Calculated properties

LiAsF6 (space group R-3), gap: HSE06 by the Bethe-Salpeter equation (on r2SCAN's bands) => binding energy of the lowest singlet exciton by the Bethe-Salpeter equation 3.525 eV, height of the first bright exciton above the lowest singlet 652 meV, separation of the lowest singlet from the first that isn't dark 652 meV, total oscillator strength of the first bright exciton 0.11 per nm³, best-polarised oscillator strength of the first bright exciton 0.2 per nm³, height of the lowest singlet exciton above the lowest triplet 443.0 meV
triple perovskite barium cobalt tantalate by r2SCAN+U => volume 13.7 Å³/atom
Bi10Te3 (space group R-3m), (0001) surface by DFT-r2SCAN => work function 4.05 eV
VO (vanadium monoxide) (space group No. 59), temperature: 300, mass of: O, mass: 51.0 by Boltzmann equation in the hybrid HSE06, with O's mass set to 51 => mean width of the phonons, as a share of their frequency, at 300 K by the Boltzmann equation in HSE06, with one element's mass changed 0.39 %, share of the lattice thermal conductivity that is tunnelling between modes at 300 K by the Boltzmann equation in HSE06, with one element's mass changed 0.28 %, share of the heat-carrying phonons' scattering that is by four-phonon collisions at 300 K by the Boltzmann equation in HSE06, with one element's mass changed 14.7 %, free path beyond which half of the heat is carried at 300 K by the Boltzmann equation in HSE06, with one element's mass changed 36.0 nm
Tm2O2CN2 (space group No. 164) by DFT-r2SCAN => volume 13.2 Å³/atom
Ho2Pt (space group Pnma) by r2SCAN with the coupling to phonons => Sommerfeld coefficient γ in r2SCAN 9.34 mJ/(mol K²)
Ru3Mo (space group No. 194) by r2SCAN, for the best-conducting or the mean polarisation (remark: above a zero of ε1 at 1.58 eV that is too damped to count) => energy of the lowest plasmon for the best-conducting or the mean polarisation 10.97 eV
Zn3PtBa4 (space group No. 25) by r2SCAN, harmonic => root-mean-square displacement of Zn along one axis at 298 K by r2SCAN 0.163 Å
Al4Nb2Y (space group No. 139) by DFT-r2SCAN => spin polarisation of the current, negative for the minority spin 0.00 %, lowest plasma frequency of any direction 3.42 eV, highest plasma frequency of any direction 4.18 eV, resistivity times mean free path 18.5 10⁻¹⁶ Ω m², resistivity times mean free path, along the best axis 14.2 10⁻¹⁶ Ω m², resistivity times mean free path, along the worst axis 21.9 10⁻¹⁶ Ω m²
MgHgTe2 (space group I-42d), temperature: 300 by DFT-PBEsol => lattice thermal conductivity in its best direction at 300 K by the Boltzmann equation in PBEsol 0.91 W/(m K), mean lattice thermal conductivity with one isotope of each element at 300 K by the Boltzmann equation in PBEsol 0.91 W/(m K), share of the heat-carrying phonons' scattering that is by four-phonon collisions at 300 K by the Boltzmann equation in PBEsol 32.6 %, free path beyond which half of the heat is carried at 300 K by the Boltzmann equation in PBEsol 51.8 nm, lattice thermal conductivity along a at 300 K by the Boltzmann equation in PBEsol 0.90 W/(m K), lattice thermal conductivity along b at 300 K by the Boltzmann equation in PBEsol 0.90 W/(m K)
K3GaO3 (space group C2/m) by DFT-r2SCAN => Debye mean of the sound speeds 2.63 km/s, highest sound speed in any direction 5.65 km/s, lowest sound speed in any direction 1.59 km/s, acoustic impedance of a polycrystal 14.7 MRayl, least lattice thermal conductivity at 300 K by Cahill's model 0.72 W/(m K)
Ni3Ca2O8 (space group No. 12) by DFT-HSE06 => calculated least direct gap 2.72 eV
K2SiN2 (space group No. 72) by DFT-r2SCAN => lattice thermal conductivity along a at 300 K by the Boltzmann equation in r2SCAN 1.44 W/(m K), lattice thermal conductivity along b at 300 K by the Boltzmann equation in r2SCAN 1.21 W/(m K), lattice thermal conductivity along c at 300 K by the Boltzmann equation in r2SCAN 18.26 W/(m K), free path beyond which half of the heat is carried at 300 K by the Boltzmann equation in r2SCAN 11.9 nm, mean lattice thermal conductivity with one isotope of each element at 300 K by the Boltzmann equation in r2SCAN 7.30 W/(m K), share of the heat-carrying phonons' scattering that is by four-phonon collisions at 300 K by the Boltzmann equation in r2SCAN 10.1 %
Sc4AsS3 (space group No. 139), (100) slab by DFT-r2SCAN => surface energy 0.64 J/m2
HgBeGe2As4 (space group No. 82) by DFT-r2SCAN => net magnetic moment 0.00 μB/atom
Ga4Sb3As (space group I-42m), (211) surface by r2SCAN+rVV10 => surface energy 0.78 J/m2